With r2SCAN, we obtain for Hf₂TiPd₄Sb₄ (#121) (remark: signs depend on the cell's orientation) an electronic term of the EO tensor element r41 of 1.75 pm/V and an electronic term of the EO tensor element r63 of 1.67 pm/V.